Calculated properties

Al_In-H complex near the a-HfO2/a-In3GaZn2O8 interface, d_int = 1.5 Å (in a-In3GaZn2O8, from interface #1)
functional: TASK
remark: one site in one model; one charge is only metastable; the glass itself may hold the carrier; the passivant doesn't stay bonded at the defect; its depth differs with its charge; the same calculation in HSE06 missed its lab check
+1/-1 trap level above the valence band edge of amorphous In3GaZn2O8: 2.57 eV

interstitial H near the interface of amorphous Al2O3 on amorphous In3GaZn2O8, 5.8 Å into the amorphous Al2O3 from interface 1, bonded to 1 O at charge +1, bonded to 2 Al at charge -1
functional: TASK
remark: one site in one model; a metastable level in HSE06; its depth differs with its charge; the same calculation in HSE06 missed its lab check
0/-1 trap level above the valence band edge of amorphous In3GaZn2O8: 1.03 eV